DFT results

Pb2PoSe in Fd-3m, #227 was studied in r2SCAN+rVV10, where its theoretical energy band gap equals 0.5 eV.
RbKO in P4/nmm, #129 was studied in DFT-HSE06, where its theoretical energy band gap equals 3.2 eV.
Cs2ThSe3 in Cmcm, #63 was studied in DFT-r2SCAN, where its theoretical energy band gap equals 2.5 eV.
Cs2CN2HCl in Pnma was studied in DFT-HSE06, where its theoretical energy band gap equals 5.1 eV.